[PBEsol] CaPb3Ge2O8 in #5, uniaxial [010] strain of +1%, laterally clamped: energy relative to the unstrained cell = 0.508 meV/atom, uniaxial stress, positive in tension = 1.055 GPa
[r2SCAN] Ga7AlAs2Sb6 in #6, +2.4% biaxial strain parallel to (001): energy relative to the unstrained cell = 8.235 meV/atom, mean in-plane stress, positive in tension = 2.009 GPa
[PBEsol] AgC2N3 in Cmcm, +2% uniaxial strain along [001], other dimensions held: energy relative to the unstrained cell = 1.321 meV/atom, uniaxial stress, positive in tension = 1.536 GPa
[PET-OMat-S (machine-learned potential)] MgSiO3 in Pbca, +3% shear strain between [010] and [001]: energy relative to the unstrained cell = 2.081 meV/atom, shear stress = 2.060 GPa
[SevenNet-l3i5 (machine-learned potential)] PtPd2Zn6 in C2/m, -2.25% biaxial strain in the (001) plane, other dimensions held: energy relative to the unstrained cell = 13.42 meV/atom, mean in-plane stress, positive in tension = -7.006 GPa
[PET-OMAD-S (machine-learned potential)] D019 MoIr3, +3% [1-100] uniaxial strain: energy relative to the unstrained cell = 17.55 meV/atom, uniaxial stress, positive in tension = 13.36 GPa
[PET-OMat-S (machine-learned potential)] RuPt4NiSi4 in Amm2, -0.5% uniaxial strain along [100]: energy relative to the unstrained cell = 0.224 meV/atom, uniaxial stress, positive in tension = -1.014 GPa
[SevenNet-0 (machine-learned potential)] RbKSrCr2O8 in R3m, +3% biaxial strain in the (0001) plane: energy relative to the unstrained cell = 5.209 meV/atom, mean in-plane stress, positive in tension = 1.642 GPa
[PBEsol] delafossite YCuO2 in #166, +1% biaxial strain parallel to (0001): energy relative to the unstrained cell = 1.450 meV/atom, mean in-plane stress, positive in tension = 1.917 GPa
[PBEsol] lanthanum bismuth sulfide LaBiS in #129, -0.8% biaxial strain parallel to (001): energy relative to the unstrained cell = 2.320 meV/atom, mean in-plane stress, positive in tension = -1.603 GPa
[PBEsol] InGa3PSb3 in #38, -1.5% biaxial strain parallel to (100): energy relative to the unstrained cell = 4.316 meV/atom, mean in-plane stress, positive in tension = -1.665 GPa
[rigid-ion Morse (force field)] rock-salt CaO in Fm-3m, -1.2% biaxial strain in the (110) plane: energy relative to the unstrained cell = 2.775 meV/atom, mean in-plane stress, positive in tension = -2.775 GPa
[PBEsol] chalcopyrite zinc tin antimonide, +1.5% [100] uniaxial strain: energy relative to the unstrained cell = 0.895 meV/atom, uniaxial stress, positive in tension = 0.662 GPa
[MACE-MPA-0 (machine-learned potential)] HfZr3Ni2Ge2Si2 in #8, (010) biaxial strain, ε∥ = -4.5%, ε⊥ = 0: energy relative to the unstrained cell = 80.91 meV/atom, mean in-plane stress, positive in tension = -19.60 GPa
[PET-OMAD-S (machine-learned potential)] TiVN2 in R-3m, +1.2% uniaxial strain along [11-20]: energy relative to the unstrained cell = 1.320 meV/atom, uniaxial stress, positive in tension = 3.928 GPa
[MACE-MPA-0 (machine-learned potential)] ZnInGeAs3 in #8, +3% biaxial strain parallel to (001): energy relative to the unstrained cell = 10.02 meV/atom, mean in-plane stress, positive in tension = 2.079 GPa